Formula & Space group & System & Functional & Remark & Result \\
\hline
Sr$_{2}$RuH$_{6}$ & Fm$\bar{3}$m, cubic & - & r²SCAN & - & mean electronic dielectric constant ε$_{∞}$ 4.002; long-wavelength refractive index n$_{∞}$ averaged over polarisation directions 2.001; refractive index difference n$_{e}$ − n$_{o}$ 0.000 \\
Ba$_{5}$SrB$_{2}$P$_{2}$O$_{6}$ & P$\bar{6}$m2, hexagonal & - & r2SCAN+D3(BJ) & - & mean electronic dielectric constant ε$_{∞}$ 4.624; long-wavelength refractive index n$_{∞}$ averaged over polarisation directions 2.150; refractive index difference n$_{e}$ − n$_{o}$ -0.057 \\
CdZn4Te5 & R3m & - & GGA-PBEsol & doubtful & mean electronic dielectric constant ε$_{∞}$ 8.980; mean phonon thermal conductivity κ$_{ph}$ at a temperature of 300 K 5.761 W/m·K; κ$_{L}$ perpendicular to c at 300 K 6.384 W/m·K; lattice thermal conductivity parallel to c (300 K) 4.514 W/m·K; mean phonon thermal conductivity κ$_{ph}$ at 300 K, excluding phonon-isotope scattering 5.898 W/m·K; long-wavelength refractive index n$_{∞}$ averaged over polarisation directions 2.997 \\
Ca$_{3}$Al$_{2}$As$_{4}$ & C2/c, monoclinic & - & GGA-PBEsol & doubtful & mean electronic dielectric constant ε$_{∞}$ 10.16; long-wavelength refractive index n$_{∞}$ averaged over polarisation directions 3.188 \\
lutetium vanadate (LuVO$_{4}$) & Cmcm, orthorhombic & - & GAM & - & mean electronic dielectric constant ε$_{∞}$ 3.835; long-wavelength refractive index n$_{∞}$ averaged over polarisation directions 1.958 \\
Cd$_{2}$Sn$_{3}$O$_{8}$ & C2/m, monoclinic & - & r²SCAN & - & mean electronic dielectric constant ε$_{∞}$ 3.967; long-wavelength refractive index n$_{∞}$ averaged over polarisation directions 1.992 \\
Ag$_{2}$InBS$_{4}$ & I$\bar{4}$, tetragonal & +3% biaxial strain parallel to (001), zero out-of-plane strain & GGA-PBEsol & doubtful & mean electronic dielectric constant ε$_{∞}$ 8.216; long-wavelength refractive index n$_{∞}$ averaged over polarisation directions 2.866 \\
ZnGa$_{2}$SnN$_{4}$ & I$\bar{4}$2m, tetragonal & - & LDA & doubtful & mean electronic dielectric constant ε$_{∞}$ 7.265; long-wavelength refractive index n$_{∞}$ averaged over polarisation directions 2.695 \\
magnesium polonide (MgPo) & F$\bar{4}$3m, cubic & - & r²SCAN & - & mean electronic dielectric constant ε$_{∞}$ 6.065; long-wavelength refractive index n$_{∞}$ averaged over polarisation directions 2.463; refractive index difference n$_{e}$ − n$_{o}$ 0.000 \\
thallous arsenate (Tl$_{3}$AsO$_{4}$) & P6$_{3}$, hexagonal & - & GAM & - & mean electronic dielectric constant ε$_{∞}$ 4.518; long-wavelength refractive index n$_{∞}$ averaged over polarisation directions 2.126; refractive index difference n$_{e}$ − n$_{o}$ 0.046 \\
Pb$_{6}$SiO$_{8}$ & F$\bar{4}$3m, cubic & - & GGA-PBEsol & - & mean electronic dielectric constant ε$_{∞}$ 5.306; strong-absorption edge at α = 10 × 10⁴ cm⁻¹ 2.975 eV; reflectance R at λ = 589 nm 20.46 %; n(589 nm) 2.652; extinction coefficient k at 589 nm 0.000; n(193 nm) 1.545 \\
Al$_{2}$In$_{2}$SnO$_{8}$ & C2/m, monoclinic & - & GGA-PBEsol & - & mean electronic dielectric constant ε$_{∞}$ 3.700; long-wavelength refractive index n$_{∞}$ averaged over polarisation directions 1.923 \\